Calculated properties

## Ca2SnGe [P21/m]
DFT (r2SCAN) results
elastic constant C46: 4.4 GPa